Crystal & Space group & Method & E$_{f}$ [eV per atom] \\
\hline
MgZr6Sn & P-6m2 & SCAN+rVV10 & -0.24 \\
FePd3Au & C2/c & MACE-MPA-0 (machine-learned potential) & -0.08 \\